{"formula": "Mo(110)-(2×1) with 0.5 ML of O in threefold hollow sites", "case": "surface Mo atom (bonded to O and 10 Mo, and to O and C of the adsorbate; 1.1 Å below the adsorbate-free surface's top heavy atom) beside intact adsorbed butanal, surface concentration Γ = 0.89 nm⁻²", "xc": "r2SCAN on r2SCAN+rVV10 geometries", "Bader charge of Mo (ground state) [e]": 0.72, "Bader charge of Mo (with the core hole, counting its charge) [e]": 0.26}